First-principles data

compound & space group & system & theory & remark & maximum zone-center phonon frequency (no LO-TO splitting) [1/cm] \\
\hline
distrontium copper trioxide & Immm & (010) biaxial strain, ε = +1% & HSE06 & without LO-TO splitting & 537 \\
Sn$_{3}$SSe$_{5}$ & P3m1 & under 2 GPa & r²SCAN+D3(BJ) & without LO-TO splitting & 322 \\
Mg$_{2}$Zn$_{3}$Se$_{4}$Te & R3m & -3.6% [1$\bar{1}$00] uniaxial strain & GGA-PBEsol & without LO-TO splitting & 338 \\
V$_{2}$B$_{3}$ & Cmcm & (001) biaxial strain, ε = -2% & r²SCAN & without LO-TO splitting & 990 \\
TaRhNi & P6$_{3}$/mmc & - & HISS & without LO-TO splitting & 285 \\
CuGa$_{3}$As$_{2}$Te$_{2}$ & P$\bar{4}$m2 & (110) biaxial strain, ε = -0.5% & GGA-PBEsol & without LO-TO splitting & 254 \\
Sc3AsS2Se4 & Cm & +0.75% uniaxial strain along [010] & rVV10 & without LO-TO splitting & 303 \\
Ga$_{4}$In$_{2}$PSb$_{5}$ & P3m1 & (11$\bar{2}$0) biaxial strain, ε = -2.4% & r²SCAN & without LO-TO splitting & 356 \\